DFT (r2SCAN) run on BaAg3Ga (I4mm) finished: crystal density = 7.310 g cm⁻³, average nearest-neighbour interatomic distance = 2.794 Å, lattice parameter a = 4.894 Å, c-axis lattice parameter = 10.07 Å, ⟨d⟩ from the Ba site to its 18 NNs = 3.620 Å
rVV10 run on Sn₃STe₃Se₂ (#1) finished: enthalpy of formation = -0.2 eV per atom
SCAN run on B₂Al₂NP₃ (#5) (remark: doubtful: it includes the strain energy of another functional's geometry) finished: enthalpy of formation = -0.5 eV per atom
r2SCAN+D3(BJ) run on strontium oxide (SrO₂) (#63), (001)-plane biaxial strain: -1% finished: computed minimum vertical band gap = 3.436 eV
DFT (r2SCAN) run on intermetallic In₄Sn (#12) finished: near-Fermi-level density of states (DOS, window half-width ≈ 0.2 eV) = 0.421 states/eV per atom
PET-OMAD-S (machine-learned potential) run on BeAg₂GeS₄ (#82) (remark: without LO-TO splitting) finished: maximum zone-center phonon frequency (no LO-TO splitting) = 521 cm^-1
DD-r2SCANH run on GaAl₂As₂Sb (#119) finished: computed minimum vertical band gap = 1.753 eV
DFT-PBEsol run on barium calcium selenide (BaCaSe₂) (#194) finished: volume per atom = 30 Å³ per atom
GFN1-xTB (tight binding) run on In₅N₄P (#160) finished: volume per atom = 19 Å³ per atom
DD-RSH-CAM run on PbCd2ZnSe4 (Pm), -1.2% biaxial strain in the (001) plane finished: computed minimum vertical band gap = 2.251 eV
DFT-PBEsol run on strontium titanium nitride (SrTiN₂) (#166) (remark: without LO-TO splitting) finished: maximum zone-center phonon frequency (no LO-TO splitting) = 622 cm^-1
DFT-PBEsol run on Ga₂AlB₂Sb₅ (#160) finished: lowest optical phonon frequency at Γ (imaginary shown as negative) = 35.26 cm^-1
DFT-PBEsol run on platinum cobalt oxide (PtCoO₂) (#166), +2.4% biaxial strain in (0001), no Poisson relaxation finished: lowest optical phonon frequency at Γ (imaginary shown as negative) = 158.9 cm^-1
DFT (LDA) run on WSSe (P-6m2) finished: volume per atom = 18 Å³ per atom
HISS run on KAsF₄ (#5), (001)-plane biaxial strain: +1.5% finished: computed minimum vertical band gap = 7.139 eV
DFT (r2SCAN) run on niobium molybdenum silicide (NbMoSi₄) (#12) finished: crystal density = 5.959 g cm⁻³, average nearest-neighbour interatomic distance = 2.631 Å, lattice parameter a = 8.628 Å, b lattice parameter = 3.229 Å, c-axis lattice parameter = 6.498 Å, conventional unit-cell parameter β = 112.0 °
r2SCAN-L run on MgLa2GaN (P4/mmm) finished: near-Fermi-level density of states (DOS, window half-width ≈ 0.2 eV) = 0.352 states/eV per atom
DFT-PBEsol run on TiPd (P4/nmm), on the lattice of TiAg finished: product of resistivity and electron mean free path in the ab plane = 10.84 10⁻¹⁶ Ω m², product of resistivity and electron mean free path along the c direction = 10.81 10⁻¹⁶ Ω m²
WC run on Cu7Ge (Fm-3m) (remark: doubtful: the k-mesh, or the interpolation on it, may be too coarse) finished: near-Fermi-level density of states (DOS, window half-width ≈ 0.2 eV) = 0.271 states/eV per atom
DFT (r2SCAN) run on nickel palladium copper phosphide (Ni₂PdCu₃P₆) (#148) finished: crystal density = 5.965 g cm⁻³, average nearest-neighbour interatomic distance = 2.341 Å, lattice parameter a = 6.237 Å, c-axis lattice parameter = 14.88 Å, mean nearest-neighbour (NN) distance of nickel for a coordination number of 8 = 2.339 Å, mean nearest-neighbour (NN) distance of palladium for a coordination number of 8 = 2.462 Å
EAM (force field) run on intermetallic TaPt (#63) (remark: without LO-TO splitting) finished: maximum zone-center phonon frequency (no LO-TO splitting) = 142 cm^-1
DFT (LDA) run on In₂Al₂As₃Bi (#25) (remark: doubtful: it includes the strain energy of another functional's geometry) finished: enthalpy of formation = -0.2 eV per atom
rVV10 run on indium bismuth chloride (InBiCl₆) (#149) finished: volume per atom = 29 Å³ per atom
DFT (r2SCAN) run on sodium lutetium oxide (NaLuO₂) (#194), -2% uniaxial strain parallel to [11̄00] finished: lattice parameter a = 3.262 Å, c-axis lattice parameter = 11.21 Å, crystal density = 7.306 g cm⁻³, average nearest-neighbour interatomic distance = 2.279 Å, shortest O–neighbor distance in the first coordination shell = 2.215 Å, maximum first-shell O–neighbour separation r_max = 2.516 Å